Simulation summary

Q: What does r²SCAN + Boltzmann transport with a constant mean free path give for BaIr2Si2 (P21/c) (crystal structure from r²SCAN, cell edges b, c, a in order of increasing length) (remark: not checked against measurements)?
A: The orbital MR (B ⊥ I, Bλ = 100 T nm, three-axis average) is 1.7 %, the orbital MR (B ⊥ I, Bλ = 1000 T nm, three-axis average) is 55 %, the orbital LMR at B × MFP = 100 T nm (mean of three axes) is 0.84 % and the orbital LMR at B × MFP = 1000 T nm (mean of three axes) is 17 %.

Task: estimate the r²SCAN + spin-orbit coupling + Boltzmann transport with a constant mean free path result for fluorite-type LuH2 (Fm-3m) (r2SCAN structure) (remark: not checked against measurements).
Answer: orbital MR (B ⊥ I, Bλ = 100 T nm, three-axis average) 0.055 %, orbital MR (B ⊥ I, Bλ = 1000 T nm, three-axis average) 4.8 %, orbital LMR at B × MFP = 100 T nm (mean of three axes) 0.058 % and orbital LMR at B × MFP = 1000 T nm (mean of three axes) 4.8 %

Task: estimate the r²SCAN + Boltzmann transport with a constant mean free path result for Mg2Rh5GeB2 (P4/mbm) (DFT-r2SCAN optimised crystal structure) (remark: not checked against measurements).
Answer: orbital MR (B ⊥ I, Bλ = 100 T nm, three-axis average) 4.8 %, orbital MR (B ⊥ I, Bλ = 1000 T nm, three-axis average) 91 %, orbital LMR at B × MFP = 100 T nm (mean of three axes) 2.3 % and orbital LMR at B × MFP = 1000 T nm (mean of three axes) 40 %

Q: What does LAK + Boltzmann transport with a constant mean free path give for LaPd2Al3 (P6/mmm) (DFT-r2SCAN optimised crystal structure) (remark: not checked against measurements)?
A: The orbital MR (B ⊥ I, Bλ = 100 T nm, three-axis average) is 3.5 %, the orbital MR (B ⊥ I, Bλ = 1000 T nm, three-axis average) is 66 %, the orbital LMR at B × MFP = 100 T nm (mean of three axes) is 1.4 % and the orbital LMR at B × MFP = 1000 T nm (mean of three axes) is 19 %.

Q: What does r²SCAN + Boltzmann transport with a constant mean free path give for Sc2Pt3Si2 (Pbam) (r2SCAN structure, axes c < a < b) (remark: not checked against measurements)?
A: The orbital MR (B ⊥ I, Bλ = 100 T nm, three-axis average) is 1.2 %, the orbital MR (B ⊥ I, Bλ = 1000 T nm, three-axis average) is 41 %, the orbital LMR at B × MFP = 100 T nm (mean of three axes) is 0.22 % and the orbital LMR at B × MFP = 1000 T nm (mean of three axes) is 7.6 %.

Task: estimate the HSE06 + Boltzmann transport with a constant mean free path result for tetragonal Mo5Si3 (DFT-r2SCAN optimised crystal structure) (remark: not checked against measurements).
Answer: orbital MR (B ⊥ I, Bλ = 100 T nm, three-axis average) 2.0 %, orbital MR (B ⊥ I, Bλ = 1000 T nm, three-axis average) 49 %, orbital LMR at B × MFP = 100 T nm (mean of three axes) 0.94 % and orbital LMR at B × MFP = 1000 T nm (mean of three axes) 14 %

Q: What does LAK + Boltzmann transport with a constant mean free path give for V2H (I41/amd) (DFT-r2SCAN optimised crystal structure) (remark: not checked against measurements)?
A: The orbital MR (B ⊥ I, Bλ = 100 T nm, three-axis average) is 1.7 %, the orbital MR (B ⊥ I, Bλ = 1000 T nm, three-axis average) is 41 %, the orbital LMR at B × MFP = 100 T nm (mean of three axes) is 0.85 % and the orbital LMR at B × MFP = 1000 T nm (mean of three axes) is 14 %.

Task: estimate the r²SCAN + spin-orbit coupling + Boltzmann transport with a constant mean free path result for YPd5Al2 (I4/mmm) (DFT-r2SCAN optimised crystal structure) (remark: not checked against measurements).
Answer: orbital MR (B ⊥ I, Bλ = 100 T nm, three-axis average) 0.83 %, orbital MR (B ⊥ I, Bλ = 1000 T nm, three-axis average) 30 %, orbital LMR at B × MFP = 100 T nm (mean of three axes) 0.30 % and orbital LMR at B × MFP = 1000 T nm (mean of three axes) 10 %

Q: What does r²SCAN + spin-orbit coupling + Boltzmann transport with a constant mean free path give for TiOsP (P-62m) (DFT-r2SCAN optimised crystal structure) (remark: not checked against measurements)?
A: The orbital MR (B ⊥ I, Bλ = 100 T nm, three-axis average) is 2.0 %, the orbital MR (B ⊥ I, Bλ = 1000 T nm, three-axis average) is 49 %, the orbital LMR at B × MFP = 100 T nm (mean of three axes) is 0.96 % and the orbital LMR at B × MFP = 1000 T nm (mean of three axes) is 21 %.

Task: estimate the LAK + Boltzmann transport with a constant mean free path result for ZrGa (I41/amd) (DFT-r2SCAN optimised crystal structure) (remark: not checked against measurements).
Answer: orbital MR (B ⊥ I, Bλ = 100 T nm, three-axis average) 0.96 %, orbital MR (B ⊥ I, Bλ = 1000 T nm, three-axis average) 41 %, orbital LMR at B × MFP = 100 T nm (mean of three axes) 0.33 % and orbital LMR at B × MFP = 1000 T nm (mean of three axes) 10 %

Task: estimate the LAK + Boltzmann transport with a constant mean free path result for HgTl (Pm-3m) (r2SCAN structure) (remark: not checked against measurements).
Answer: orbital MR (B ⊥ I, Bλ = 100 T nm, three-axis average) 0.34 %, orbital MR (B ⊥ I, Bλ = 1000 T nm, three-axis average) 12 %, orbital LMR at B × MFP = 100 T nm (mean of three axes) 0.11 % and orbital LMR at B × MFP = 1000 T nm (mean of three axes) 3.9 %

Task: estimate the LAK + Boltzmann transport with a constant mean free path result for NaCl-type ScSb (DFT-r2SCAN optimised crystal structure) (remark: not checked against measurements; without dispersion, so weakly bound layers or chains may lie too far apart).
Answer: orbital MR (B ⊥ I, Bλ = 100 T nm, three-axis average) 1.2 %, orbital MR (B ⊥ I, Bλ = 1000 T nm, three-axis average) 68 %, orbital LMR at B × MFP = 100 T nm (mean of three axes) 0.098 % and orbital LMR at B × MFP = 1000 T nm (mean of three axes) 1.7 %

Q: What does HSE06 + Boltzmann transport with a constant mean free path give for Sc3Ni2Si3 (Cmcm) (r²SCAN geometry, a < b < c setting) (remark: not checked against measurements)?
A: The orbital MR (B ⊥ I, Bλ = 100 T nm, three-axis average) is 0.49 %, the orbital MR (B ⊥ I, Bλ = 1000 T nm, three-axis average) is 17 %, the orbital LMR at B × MFP = 100 T nm (mean of three axes) is 0.16 % and the orbital LMR at B × MFP = 1000 T nm (mean of three axes) is 3.9 %.

Task: estimate the PBEsol + Boltzmann transport with a constant mean free path result for BaPd2P4 (I4/mmm) (r2SCAN structure) (remark: not checked against measurements).
Answer: orbital MR (B ⊥ I, Bλ = 100 T nm, three-axis average) 3.2 %, orbital MR (B ⊥ I, Bλ = 1000 T nm, three-axis average) 89 %, orbital LMR at B × MFP = 100 T nm (mean of three axes) 0.96 % and orbital LMR at B × MFP = 1000 T nm (mean of three axes) 20 %

Task: estimate the r²SCAN + spin-orbit coupling + Boltzmann transport with a constant mean free path result for Na2Ca2Ta3O10 (I4/mmm) (r2SCAN structure) (remark: not checked against measurements).
Answer: orbital MR (B ⊥ I, Bλ = 100 T nm, three-axis average) 0.95 %, orbital MR (B ⊥ I, Bλ = 1000 T nm, three-axis average) 61 %, orbital LMR at B × MFP = 100 T nm (mean of three axes) 0.010 % and orbital LMR at B × MFP = 1000 T nm (mean of three axes) 0.26 %

Task: estimate the HSE06 + Boltzmann transport with a constant mean free path result for LuNiBC (P4/nmm) (DFT-r2SCAN optimised crystal structure) (remark: not checked against measurements).
Answer: orbital MR (B ⊥ I, Bλ = 100 T nm, three-axis average) 0.31 %, orbital MR (B ⊥ I, Bλ = 1000 T nm, three-axis average) 14 %, orbital LMR at B × MFP = 100 T nm (mean of three axes) 0.049 % and orbital LMR at B × MFP = 1000 T nm (mean of three axes) 1.5 %

Q: What does r²SCAN + spin-orbit coupling + Boltzmann transport with a constant mean free path give for Hf2Cd (I4/mmm) (DFT-r2SCAN optimised crystal structure) (remark: not checked against measurements)?
A: The orbital MR (B ⊥ I, Bλ = 100 T nm, three-axis average) is 1.5 %, the orbital MR (B ⊥ I, Bλ = 1000 T nm, three-axis average) is 58 %, the orbital LMR at B × MFP = 100 T nm (mean of three axes) is 0.75 % and the orbital LMR at B × MFP = 1000 T nm (mean of three axes) is 14 %.

Q: What does HSE06 + Boltzmann transport with a constant mean free path give for Rb3Cu8S6 (C2/m) (crystal structure from r²SCAN, cell edges b, c, a in order of increasing length) (remark: not checked against measurements)?
A: The orbital MR (B ⊥ I, Bλ = 100 T nm, three-axis average) is 1.9 %, the orbital MR (B ⊥ I, Bλ = 1000 T nm, three-axis average) is 46 %, the orbital LMR at B × MFP = 100 T nm (mean of three axes) is 1.6 % and the orbital LMR at B × MFP = 1000 T nm (mean of three axes) is 33 %.

Task: estimate the LAK + Boltzmann transport with a constant mean free path result for tetragonal MoB (DFT-r2SCAN optimised crystal structure) (remark: not checked against measurements).
Answer: orbital MR (B ⊥ I, Bλ = 100 T nm, three-axis average) 1.2 %, orbital MR (B ⊥ I, Bλ = 1000 T nm, three-axis average) 37 %, orbital LMR at B × MFP = 100 T nm (mean of three axes) 0.60 % and orbital LMR at B × MFP = 1000 T nm (mean of three axes) 17 %

Task: estimate the PBEsol + Boltzmann transport with a constant mean free path result for Pb2P3O10 (Cm) (r²SCAN geometry, c < a < b setting) (remark: not checked against measurements).
Answer: orbital MR (B ⊥ I, Bλ = 100 T nm, three-axis average) 1.3 %, orbital MR (B ⊥ I, Bλ = 1000 T nm, three-axis average) 34 %, orbital LMR at B × MFP = 100 T nm (mean of three axes) 0.37 % and orbital LMR at B × MFP = 1000 T nm (mean of three axes) 12 %

Task: estimate the PBEsol + Boltzmann transport with a constant mean free path result for Hf5NiSn3 (P63/mcm) (DFT-r2SCAN optimised crystal structure) (remark: not checked against measurements).
Answer: orbital MR (B ⊥ I, Bλ = 100 T nm, three-axis average) 4.8 %, orbital MR (B ⊥ I, Bλ = 1000 T nm, three-axis average) 100 %, orbital LMR at B × MFP = 100 T nm (mean of three axes) 2.9 % and orbital LMR at B × MFP = 1000 T nm (mean of three axes) 41 %

Q: What does r²SCAN + spin-orbit coupling + Boltzmann transport with a constant mean free path give for HfRhSn (P-62m) (DFT-r2SCAN optimised crystal structure) (remark: not checked against measurements)?
A: The orbital MR (B ⊥ I, Bλ = 100 T nm, three-axis average) is 1.4 %, the orbital MR (B ⊥ I, Bλ = 1000 T nm, three-axis average) is 65 %, the orbital LMR at B × MFP = 100 T nm (mean of three axes) is 0.90 % and the orbital LMR at B × MFP = 1000 T nm (mean of three axes) is 36 %.

Q: What does LAK + Boltzmann transport with a constant mean free path give for Pd3Te2 (Cmcm) (r2SCAN-optimized geometry with lattice parameters a < c < b) (remark: not checked against measurements)?
A: The orbital MR (B ⊥ I, Bλ = 100 T nm, three-axis average) is 2.8 %, the orbital MR (B ⊥ I, Bλ = 1000 T nm, three-axis average) is 63 %, the orbital LMR at B × MFP = 100 T nm (mean of three axes) is 1.7 % and the orbital LMR at B × MFP = 1000 T nm (mean of three axes) is 26 %.

Task: estimate the r²SCAN + Boltzmann transport with a constant mean free path result for Ca4Pd4Si3 (C2/c) (crystal structure from r²SCAN, cell edges b, c, a in order of increasing length) (remark: not checked against measurements).
Answer: orbital MR (B ⊥ I, Bλ = 100 T nm, three-axis average) 5.1 %, orbital MR (B ⊥ I, Bλ = 1000 T nm, three-axis average) 120 %, orbital LMR at B × MFP = 100 T nm (mean of three axes) 2.9 % and orbital LMR at B × MFP = 1000 T nm (mean of three axes) 49 %

Q: What does r²SCAN + spin-orbit coupling + Boltzmann transport with a constant mean free path give for Ca3Pd (Pnma) (r²SCAN geometry, c < a < b setting) (remark: not checked against measurements)?
A: The orbital MR (B ⊥ I, Bλ = 100 T nm, three-axis average) is 6.3 %, the orbital MR (B ⊥ I, Bλ = 1000 T nm, three-axis average) is 130 %, the orbital LMR at B × MFP = 100 T nm (mean of three axes) is 2.9 % and the orbital LMR at B × MFP = 1000 T nm (mean of three axes) is 37 %.

Task: estimate the LAK + Boltzmann transport with a constant mean free path result for Rb3Cu8Se6 (C2/m) (crystal structure from r²SCAN, cell edges b, c, a in order of increasing length) (remark: not checked against measurements).
Answer: orbital MR (B ⊥ I, Bλ = 100 T nm, three-axis average) 2.5 %, orbital MR (B ⊥ I, Bλ = 1000 T nm, three-axis average) 58 %, orbital LMR at B × MFP = 100 T nm (mean of three axes) 2.2 % and orbital LMR at B × MFP = 1000 T nm (mean of three axes) 42 %

Q: What does LAK + Boltzmann transport with a constant mean free path give for YMgAl (P-62m) (DFT-r2SCAN optimised crystal structure) (remark: not checked against measurements)?
A: The orbital MR (B ⊥ I, Bλ = 100 T nm, three-axis average) is 2.1 %, the orbital MR (B ⊥ I, Bλ = 1000 T nm, three-axis average) is 91 %, the orbital LMR at B × MFP = 100 T nm (mean of three axes) is 0.55 % and the orbital LMR at B × MFP = 1000 T nm (mean of three axes) is 12 %.

Task: estimate the HSE06 + Boltzmann transport with a constant mean free path result for Nb4CoSi (P4/mcc) (DFT-r2SCAN optimised crystal structure) (remark: not checked against measurements).
Answer: orbital MR (B ⊥ I, Bλ = 100 T nm, three-axis average) 2.6 %, orbital MR (B ⊥ I, Bλ = 1000 T nm, three-axis average) 67 %, orbital LMR at B × MFP = 100 T nm (mean of three axes) 1.4 % and orbital LMR at B × MFP = 1000 T nm (mean of three axes) 29 %

Task: estimate the r²SCAN + Boltzmann transport with a constant mean free path result for L11 AgSbTe2 (DFT-r2SCAN optimised crystal structure) (remark: not checked against measurements; without dispersion, so weakly bound layers or chains may lie too far apart; the lattice has imaginary phonons at 295 K in one or more functionals).
Answer: orbital MR (B ⊥ I, Bλ = 100 T nm, three-axis average) 4.0 %, orbital MR (B ⊥ I, Bλ = 1000 T nm, three-axis average) 200 %, orbital LMR at B × MFP = 100 T nm (mean of three axes) 1.9 % and orbital LMR at B × MFP = 1000 T nm (mean of three axes) 42 %

Q: What does r²SCAN + spin-orbit coupling + Boltzmann transport with a constant mean free path give for ZrCd (P4/nmm) (DFT-r2SCAN optimised crystal structure) (remark: not checked against measurements)?
A: The orbital MR (B ⊥ I, Bλ = 100 T nm, three-axis average) is 1.2 %, the orbital MR (B ⊥ I, Bλ = 1000 T nm, three-axis average) is 45 %, the orbital LMR at B × MFP = 100 T nm (mean of three axes) is 0.65 % and the orbital LMR at B × MFP = 1000 T nm (mean of three axes) is 17 %.

Task: estimate the HSE06 + Boltzmann transport with a constant mean free path result for hexagonal Nb5Ge3 (DFT-r2SCAN optimised crystal structure) (remark: not checked against measurements).
Answer: orbital MR (B ⊥ I, Bλ = 100 T nm, three-axis average) 4.5 %, orbital MR (B ⊥ I, Bλ = 1000 T nm, three-axis average) 81 %, orbital LMR at B × MFP = 100 T nm (mean of three axes) 2.3 % and orbital LMR at B × MFP = 1000 T nm (mean of three axes) 41 %

Task: estimate the HSE06 + Boltzmann transport with a constant mean free path result for ZrB12 (Fm-3m) (DFT-r2SCAN optimised crystal structure) (remark: not checked against measurements).
Answer: orbital MR (B ⊥ I, Bλ = 100 T nm, three-axis average) 0.26 %, orbital MR (B ⊥ I, Bλ = 1000 T nm, three-axis average) 12 %, orbital LMR at B × MFP = 100 T nm (mean of three axes) 0.13 % and orbital LMR at B × MFP = 1000 T nm (mean of three axes) 5.5 %